{"formula": "Cs3NaSe4", "sg": "Immm", "xc": "SevenNet-l3i5 (machine-learned potential)", "arithmetic mean of the Voigt and Reuss shear moduli [GPa]": 4.71, "Young's modulus E in the Hill approximation [GPa]": 12.30, "Voigt-Reuss-Hill Poisson ratio ν_VRH": 0.306, "polycrystalline longitudinal elastic wave velocity vl [km s⁻¹]": 2.136, "speed of sound (shear waves, polycrystal) [km s⁻¹]": 1.129, "θD^el [K]": 108.5}
{"formula": "HgSc2Zr", "sg": "P4/mmm, tetragonal", "xc": "SevenNet-l3i5 (machine-learned potential)", "arithmetic mean of the Voigt and Reuss shear moduli [GPa]": 17.61, "Young's modulus E in the Hill approximation [GPa]": 47.75, "stiffness matrix element C11 [GPa]": 75.29, "stiffness matrix element C12 [GPa]": 38.13, "stiffness matrix element C13 [GPa]": 49.61, "stiffness matrix element C33 [GPa]": 71.57}
{"formula": "In4SnSb2Se", "sg": "I-42m", "xc": "r2SCAN", "arithmetic mean of the Voigt and Reuss shear moduli [GPa]": 19.95, "Young's modulus E in the Hill approximation [GPa]": 51.63, "stiffness matrix element C11 [GPa]": 58.68, "stiffness matrix element C12 [GPa]": 33.95, "stiffness matrix element C13 [GPa]": 32.69, "stiffness matrix element C33 [GPa]": 59.84}
{"formula": "K2In2O2TeS", "sg": "Pmm2, orthorhombic", "xc": "SevenNet-0 (machine-learned potential)", "arithmetic mean of the Voigt and Reuss shear moduli [GPa]": 5.77, "Young's modulus E in the Hill approximation [GPa]": 16.30, "Voigt-Reuss-Hill Poisson ratio ν_VRH": 0.412, "polycrystalline longitudinal elastic wave velocity vl [km s⁻¹]": 3.207, "speed of sound (shear waves, polycrystal) [km s⁻¹]": 1.238, "θD^el [K]": 138.4}
{"formula": "Ti3ZrBi2P2", "sg": "P-3m1, trigonal", "case": "P3m1 order with 4% unlike pairs", "xc": "PBEsol", "arithmetic mean of the Voigt and Reuss shear moduli [GPa]": 62.62, "Young's modulus E in the Hill approximation [GPa]": 158.9, "largest normal-mode wavenumber at the simulation cell's Brillouin-zone center [cm⁻¹]": 412.8, "Voigt-Reuss-Hill Poisson ratio ν_VRH": 0.269, "polycrystalline longitudinal elastic wave velocity vl [km s⁻¹]": 5.042, "speed of sound (shear waves, polycrystal) [km s⁻¹]": 2.834}
{"formula": "Sr3ZnO4", "sg": "Pm-3m, cubic", "xc": "PBEsol", "arithmetic mean of the Voigt and Reuss shear moduli [GPa]": 59.85, "Young's modulus E in the Hill approximation [GPa]": 150.0, "stiffness matrix element C11 [GPa]": 195.7, "stiffness matrix element C12 [GPa]": 53.93, "stiffness matrix element C44 [GPa]": 53.44, "Voigt-Reuss-Hill Poisson ratio ν_VRH": 0.253}
{"formula": "Re5Al", "sg": "Cmmm, orthorhombic", "xc": "SevenNet-l3i5 (machine-learned potential)", "arithmetic mean of the Voigt and Reuss shear moduli [GPa]": 51.02, "Young's modulus E in the Hill approximation [GPa]": 144.8, "Voigt-Reuss-Hill Poisson ratio ν_VRH": 0.419, "polycrystalline longitudinal elastic wave velocity vl [km s⁻¹]": 4.551, "speed of sound (shear waves, polycrystal) [km s⁻¹]": 1.700, "θD^el [K]": 232.8}
{"formula": "Zn2HgSe3", "sg": "P1, triclinic", "xc": "PET-OMat-S (machine-learned potential)", "arithmetic mean of the Voigt and Reuss shear moduli [GPa]": 19.59, "Young's modulus E in the Hill approximation [GPa]": 50.97, "Voigt-Reuss-Hill Poisson ratio ν_VRH": 0.301, "polycrystalline longitudinal elastic wave velocity vl [km s⁻¹]": 3.197, "speed of sound (shear waves, polycrystal) [km s⁻¹]": 1.706, "θD^el [K]": 198.5}
{"formula": "C12H14N4O6Hg", "sg": "P-1", "xc": "rVV10", "arithmetic mean of the Voigt and Reuss shear moduli [GPa]": 6.44, "Young's modulus E in the Hill approximation [GPa]": 17.11, "Voigt-Reuss-Hill Poisson ratio ν_VRH": 0.328}
{"formula": "MgSb2O6", "sg": "P-31m, trigonal", "xc": "SevenNet-l3i5 (machine-learned potential)", "arithmetic mean of the Voigt and Reuss shear moduli [GPa]": 57.84, "Young's modulus E in the Hill approximation [GPa]": 147.9, "stiffness matrix element C11 [GPa]": 262.3, "stiffness matrix element C12 [GPa]": 116.8, "stiffness matrix element C13 [GPa]": 53.15, "stiffness matrix element C33 [GPa]": 127.1}
{"formula": "MgPd5Ga2", "sg": "I4/mmm, tetragonal", "xc": "PET-MAD-S 1.6 (machine-learned potential)", "arithmetic mean of the Voigt and Reuss shear moduli [GPa]": 51.81, "Young's modulus E in the Hill approximation [GPa]": 137.4, "stiffness matrix element C11 [GPa]": 194.5, "stiffness matrix element C12 [GPa]": 98.07, "stiffness matrix element C13 [GPa]": 109.7, "stiffness matrix element C33 [GPa]": 160.5}
{"formula": "C14H20AgF12N2O2", "sg": "P2/c, monoclinic", "xc": "rVV10", "arithmetic mean of the Voigt and Reuss shear moduli [GPa]": 5.90, "Young's modulus E in the Hill approximation [GPa]": 14.87, "Voigt-Reuss-Hill Poisson ratio ν_VRH": 0.260}